[binary-encounter-Bethe (BEB) theory on G0W0 levels//ωB97X-D3(BJ)] gaseous MoH2, name: molybdenum dihydride (remark: not checked against measurements): total electron impact ionisation cross-section at 10 eV = 0.393 Å², total electron impact ionisation cross-section at 12 eV = 1.32 Å², total electron impact ionisation cross-section at 15 eV = 2.85 Å², total electron impact ionisation cross-section at 20 eV = 4.71 Å², total electron impact ionisation cross-section at 30 eV = 6.62 Å², total electron impact ionisation cross-section at 50 eV = 7.67 Å²
[RPBE on r2SCAN geometries] clean (100) surface of tungsten, one impact of a neutral 15 eV He atom, impacting along the normal, in-plane distances 1.46 Å and 1.59 Å from two uppermost W atoms, at 0 K (remark: not checked against measurements; one trajectory, not a mean; too near zero to tell its sign): ΔE from the pre-impact slab and free projectile to the relaxed slab and everything that left it, at rest = -0.09 eV
[r²SCAN] ZnO (zinc oxide) in P63mc, No. 186, wurtzite-type, shear along [1-100] on (0001) superimposed on a constant 4 GPa hydrostatic pressure, other stresses relaxed, stress and strain excluding the hydrostatic preload: shortest Zn–O bond length at peak stress among bonds present in the unstrained crystal = 1.95 angstrom, maximum Zn–O bond length at peak stress (bonds as defined in the unstrained crystal) = 2.02 angstrom
[r2SCAN+rVV10//rev-vdW-DF2] CH3CH2I* dissociation to C2H5* + I* on F/Mo(110) with 10.7 F atoms/nm², 1.12 nm² surface supercell (remark: the same calculation in rev-vdW-DF2 missed its lab check on clean surfaces' barriers; the layer rearranges into a higher form than its reference, and a lower one may exist; the layer has a lower arrangement that the search missed; further bonds break past the saddle): reverse barrier referenced to the products adsorbed separately = 2.04 eV
[transition-state theory on HSE06-D3(BJ)//r2SCAN+rVV10] Si(100)-(2×1), with one F on each dimer atom, etch step F2(g) → F (on a further Si) + F (on the site's neighbour Si and the site's own Si), with the surface's Si-Si (the named bond) parted (the first reaction of F2 near the Si-Si back bond of (*Si)2(*SiF)SiF; biaxially strained by -2%), 1.14 nm² cell (remark: r2SCAN+rVV10 missed its lab check on barriers; another bond may react more easily; its electronic state is in doubt): base-10 logarithm of the reaction rate in s⁻¹ per unoccupied site, starting from the gaseous reactant at 1 Torr and 25 °C = 2.4, base-10 logarithm of the reaction rate in s⁻¹ per unoccupied site, starting from the gaseous reactant at 1 Torr and 250 °C = 2.9, base-10 logarithm of the reaction rate in s⁻¹ per unoccupied site, starting from the gaseous reactant at 1 Torr and 600 °C = 3.3
[r²SCAN] amorphous InGaZnO_x (In/Ga/Zn molar ratio 2/3/1), Ga atom (bonded to 4 O; 3.90 Å from the defect) (the higher in coupling of 2 such) at an O vacancy (charge 0; the missing O was bonded to 1 In and 2 Ga; nearest metals Ga at 1.7 Å, Ga at 1.8 Å, In at 2.6 Å, In at 3.2 Å and Zn at 3.5 Å) (remark: such values missed their lab check; a learned potential made the glass): C_Q(⁷¹Ga) = 13.4 MHz, asymmetry ηQ of the quadrupole coupling tensor = 0.58
[r²SCAN] β-Ga2O3 in C2/m, S on O's site next to a vacancy of Ga, on the Ga site with 4 O neighbours at a mean 1.84 Å and the O site with 3 Ga neighbours at a mean 1.91 Å, net spin 1 μB at charge -2 and 0 μB at charge -3 (remark: one charge is never the lowest (negative U); the host also self-traps holes; such barriers missed their lab check, and real ones can be far lower): Marcus barrier height for hole trapping at the defect with charge -3 = 0.45 eV
[r²SCAN] ZrO2:La (Pca2₁, 6.25% cation-site substitution, 1.56% of O sites vacant for charge balance), uniform switching with polar-spacer interchange, (111) film, ε_biax = -2%, one quasirandom Zr30La2O63 cell (remark: the same calculation in r2SCAN+rVV10 missed its lab check; real films switch at far lower fields): intrinsic Ec from the steepest slope of the path (forward) = 4.6 MV/cm, Ec,int from the path's maximum slope, backward direction = 2.0 MV/cm
[r2SCAN ΔSCF] amorphous InGaZnO_x (In/Ga/Zn molar ratio 5/1/3), In atom (with a share of the trapped electrons; neighbours O at 2.08, 2.25 and 2.37 Å; nearest metal Zn at 2.81 Å; 2.73 Å from the defect) at interstitial H (charge -1; as a hydroxyl; nearest metals In at 2.3 Å, Zn at 2.5 Å, In at 2.5 Å, In at 2.7 Å and Zn at 3.0 Å) (remark: not checked against measurements; a learned potential made the glass; metals trap two of the electrons, and in HSE06 such forms are almost never as stable as charge +1; includes a lasting rearrangement of the glass; without the cell's charged background, about 0.2 eV higher per unit of positive charge): In 3d chemical shift in binding energy, referenced to the average of all In sites in the defect-free film = -0.06 eV
[HISS] •Al≡N3 dangling bond with an added H, near the interface of Si3N4 on polar-face Al0.25Ga0.75N, 0.7 Å into Al0.25Ga0.75N from its metal-face (0001) plane, which forms interface 1 with Si3N4 (remark: one site in one model; a lower structure may be missing; a form with H as a separate proton is probably lower; not checked against measurements): detachment energy of hydrogen as a free atom, with the charge state staying at 0 = 3.73 eV, H BE w.r.t. isolated atom (Fermi level at Al0.25Ga0.75N VB maximum, positive = bound) = 0.04 eV
[r2SCAN+rVV10] hydroxylated α-cristobalite SiO2(101) (4.9 OH/nm², single silanols), etch step (*O)2SiF2 + HCl(g) + NH3(g) → (*O)SiClF2 + *OH + NH3(g) (HCl breaking the Si-O back bond, with NH3 as the proton's relay; once the site has reacted with 1 HF), 1.63 nm² supercell: ZPE(separated products) − ZPE(separated reactants) = 0.13 eV
[optB88-vdW//rev-vdW-DF2] TaF5* → TaF4* + F* on Si-terminated TaSi2(10-12) with 11.8 Si/nm² preadsorbed, 1.53 nm² surface supercell (remark: the same calculation in rev-vdW-DF2 missed its lab check on clean surfaces' barriers): transition-state energy relative to the adsorbed reactant = 0.20 eV, transition-state level on the energy profile, with the gas-phase reactant as zero = -0.76 eV, ΔΔE_TS (covered − clean, each vs. gas phase) = -0.35 eV
[rev-vdW-DF2] bare m-ZrO2(001) surface, ordered monolayer of the carboxylic acid C19H38O2 (R-COOH → RCOO* + H*, R = octadecyl, H* on a surface anion), grafting density 3.73 molecules/nm², 1 per simulation cell (remark: includes a rearrangement of the surface): number of gauche defects in the tails = 0 per cell, mean count of surface attachment bonds = 3 per molecule, mean molecule–substrate oxygen–zirconium bond distance = 2.37 angstrom
[RPBE//rev-vdW-DF2] reaction Al(iPr-amd)* → Al* + iPr-amd* on Al/Cu-terminated η2-CuAl(001) (axes b < c < a), iPr-amd: N,N'-diisopropylacetamidinate (remark: this method puts whole depositions too far uphill): energy change of the surface reaction, each species adsorbed on its own = -0.43 eV
[optB86b-vdW on r2SCAN geometries] TiC in Fm-3m, Bi migration by the vacancy mechanism, on Ti's site, paired with a vacancy of Ti (remark: the same calculation in r2SCAN missed its lab check; a lower path may be missing): extrinsic diffusion activation energy (fixed vacancy concentration) = 2.30 eV
[r2SCAN+rVV10//rev-vdW-DF2] elementary step cyclo[C(CH2O)CHCHCHCH]* + O* -> cyclo[C(CHO)CHCHCHCH]* + OH* on the Ir(100) surface (remark: the same calculation in rev-vdW-DF2 missed its lab check): energy barrier measured from the isolated adsorbed reactants = 1.40 eV
[optB88-vdW//rev-vdW-DF2] boron adatom on boron-precovered ruthenium (0001) (23.9 × 10¹⁴ preadsorbed atoms/cm²), 1.59 nm² surface supercell (remark: the same calculation in rev-vdW-DF2 missed its lab check on clean surfaces; the search may have missed a lower arrangement of the layer): formation energy relative to BH3(g) and H2(g) = -1.13 eV
[r²SCAN] zincblende indium phosphide in F-43m, No. 216, Ag_In, most stable geometry for each charge state: defect relaxation volume for q = 0 = -6.2 Å³, dE_f/dε for biaxial strain in the (001) plane, tension positive, q = 0 = 24 meV/%, dE_f/dε for uniaxial stress ∥ [110] (ε > 0 in tension, q = 0, min. over orientations) = 12 meV/%, highest slope of formation energy vs. tensile strain among defect orientations, uniaxial stress along [110], charge 0 = 12 meV/%
[r2SCAN molecular dynamics] clean TiN(100), one impact of a neutral 5 eV O atom, θ = 0°, impact parameters 1.08 Å to the topmost N and 1.12 Å to Ti 0.2 Å below the top, T = 0 K, depth z positive into the slab from the highest host atom, z < 0 above it (remark: one trajectory, not a mean): projectile depth in the 44.6 fs snapshot = -1.25 angstrom, projectile depth in the 54.7 fs snapshot = -1.63 angstrom, projectile depth in the 81 fs snapshot = -1.94 angstrom, projectile depth in the 175.3 fs snapshot = -2.61 angstrom, projectile depth in the 263.5 fs snapshot = -1.97 angstrom, projectile depth in the 306 fs snapshot = -1.80 angstrom
[RPBE//rev-vdW-DF2] surface reaction N2H4* → NH2NH* + H* over Rh(111) at a Me-amd coverage of 2.5 per nm², 1.57 nm² cell, Me-amd: N,N'-dimethylacetamidinate (remark: any barrier to entering the layer is left out): transition-state level on the energy profile, with the gas-phase reactant as zero = 0.81 eV
[transition-state theory with Eckart tunneling on r2SCAN-D4//ωB97X-D3(BJ)] insertion TiI4(g) + GeH2(g) → Ti(GeH2I)I3(g) (remark: the same calculation in ωB97M-V missed its lab check on rates; in ωB97M-V at 300 °C it's limited by collisions, so only an upper bound; overstated, as the saddle lies below the reactants; may be far slower at low pressure): log10 k at 100 °C (high-pressure limit, k in cm³ molecule⁻¹ s⁻¹) = -9.6, log10 k at 200 °C (high-pressure limit, k in cm³ molecule⁻¹ s⁻¹) = -9.5, log10 k at 300 °C (high-pressure limit, k in cm³ molecule⁻¹ s⁻¹) = -9.5, log10 k at 400 °C (high-pressure limit, k in cm³ molecule⁻¹ s⁻¹) = -9.4
[PBEsol] FeSi2 (iron disilicide) in P4/mmm, No. 123, antisite mixing between the sublattices, chemical long-range order 0.74 (1 ordered, 0 random), spin-polarized from a ferromagnetic start (remark: not fully relaxed): mean absolute value of the on-site magnetic moments mi = 0.06 μB, largest absolute magnetic moment on any atom = 1.85 μB
[HSE06] C on Ga's site with added H near the interface of Al2O3 on GaN(0001), Ga-face GaN(0001)/Al2O3, interface no. 1, 5.9 Å on the GaN side (remark: one site in one model; shallow levels aren't counted; the passivant doesn't stay bonded at the defect): q(EF = E_VBM), GaN = 2 e, stable defect charge state at EF = EC of GaN = 0.00 e
[HSE06//r2SCAN+rVV10] initially bare rutile GeO2(110), after replacing 5.6 O per nm² by S, surface unit cell of 1.07 nm² (remark: a rebuilt layer, which a real surface needn't reach; sensitive to the slab's thickness): valence band edge of the top half of the slab, referenced to the vacuum level = -7.51 eV, lowest empty level of the top half of the slab, measured from vacuum = -4.71 eV
[RPBE] ruthenium substituted on a Si site at the CSL interface between C54-type TiSi2(001) and bcc Ta(110), solute coverage of one atom per 1.18 nm², 6 surface cells matched to 15, twisted by 10.7°, Ta under 1.6% and 0.2% strain, shortest axis taken as a and longest as c (remark: the same calculation in r2SCAN missed its lab check; an idealized interface, with no sites tried inside the Ta; the conductor would break within itself first): effect of solute on work of separation, per solute atom, Rice-Wang (positive = cohesion-enhancing, negative = embrittling), TiSi2-side fracture surface carrying the solute = 0.12 eV
[r2SCAN on r2SCAN+rVV10 geometries] HfO2(-111) (monoclinic, hydroxylated, 2.3 terminal OH nm⁻² + 2.3 bridging OH nm⁻²), Si atom (bonded to 2 H and 2 N, and to O of the surface) of intact adsorbed SiH2(NEt2)2, adsorption density 0.57 nm⁻²: Bader atomic charge q(Si) in the electronic ground state = 2.87 e, Bader charge of Si with the core hole (hole charge included) = 2.40 e, extra electrons in the adsorbate's Bader volumes with the core hole relative to the ground state (overestimate of charge transfer) = 0.31
[r²SCAN] amorphous InGaZnO_x (In/Ga/Zn molar ratio 2/1/2), O atom (bonded to 3 In and 1 Ga; 3.67 Å from the defect) at an O vacancy with one H 2.1 Å away (charge -1; as H on metal; the missing O was bonded to 3 In and 1 Zn; the metals nearest to the vacant site are Zn at 1.7 Å, In at 1.7 Å, In at 2.1 Å, In at 2.6 Å and Zn at 3.6 Å) (remark: not checked against measurements; a learned potential made the glass; it may ionize in a larger cell; metals trap two of the electrons, and in HSE06 such forms are almost never as stable as charge +1; without the cell's charged background, about 0.2 eV higher per unit of positive charge; with the core hole its sign may differ): initial-state ΔBE(O 1s) vs. the O mean in the defect-free film = 0.56 eV, initial-state chemical shift of the O 1s XPS binding energy from the same atom's defect-free value = -0.17 eV
[LAK on r2SCAN geometries] amorphous In-Zn-O with In:Zn = 2:1, Zn atom (bonded to 4 O; 3.95 Å from the defect) at an O vacancy holding two H (charge +2; as one H on metal and a hydroxyl; the missing O was bonded to 2 In and 2 Zn; nearest metals Zn at 2.2 Å, In at 2.2 Å, Zn at 2.3 Å, In at 2.6 Å and In at 2.9 Å) (remark: such values missed their lab check; a learned potential made the glass; includes a lasting rearrangement of the glass): QCC C_Q for Zn-67 = 19.3 MHz
[PW6B95-D3(BJ)//ωB97X-D3(BJ)] reactant complex of the gas-phase abstraction Hf(N(CH3)2)3Cp + OH → Hf(CH3NCH2)(N(CH3)2)2Cp + H2O, doublet state (remark: not checked against measurements): ΔH(298 K) relative to separated reactants = -222.2 kJ/mol
[r2SCAN + T-matrix and Boltzmann transport] zincblende boron phosphide, Ni_B, N_defect = 1e20 cm^-3, charge state +1, free-carrier scattering omitted (remark: this method missed its lab check on dopants that give free carriers; rough, as its electronic state depends on the k-points): κ_lat at 300 K with boundary scattering (L = 20 nm) = 23.6 W/mK, κ_lat at 300 K with boundary scattering (L = 100 nm) = 45.5 W/mK, κ_lat at 300 K with boundary scattering (L = 1000 nm) = 67.1 W/mK
[r2SCAN+rVV10] single W adatom on one layer of pseudomorphic Mo on Ta(110) (remark: this method missed its lab check on metal adatoms; the added element's arrangement is assumed): adsorption energy relative to the free atom (negative = bound) = -6.315 eV
[RPBE on rescaled r2SCAN geometries] Pt2Si (diplatinum silicide) in I4/mmm, No. 139, freestanding 1.32-nm-thick (101)-oriented thin film, 12-atomic-layer slab, Pt-terminated on both sides, unrelaxed spacing of 0.82 Å to the subsurface Si layer: density of states at the Fermi level = 0.391 states/(eV atom)